Simulation summary

Formula, Space group, System, Functional, Remark, Solution energy (against bulk Sc and bulk Ta) [eV]
TaSi2, P6222, Sc on Ta's site, r²SCAN, not checked against measurements, 0.24